Calculated properties

## Zr-Pt-Zn-In compound ZrPtZnIn (space group F-43m), (110) facet, 4.6 Å thin film
GGA-PBEsol results
calculated VBM–CBM gap: 0.00 eV

## Sc-Au-Al compound Sc3Au2Al4 (space group C2/m)
r2SCAN+SOC results
calculated VBM–CBM gap: 0.00 eV

## Cd2Mg2STe3 (space group Cm), (010) facet, 4.4 Å thin film
HISS results
calculated VBM–CBM gap: 3.62 eV

## manganese platinum germanide MnPtGe (space group P-6m2), (11-20) facet, 10.6 Å thin film
GGA-PBEsol results
calculated VBM–CBM gap: 0.00 eV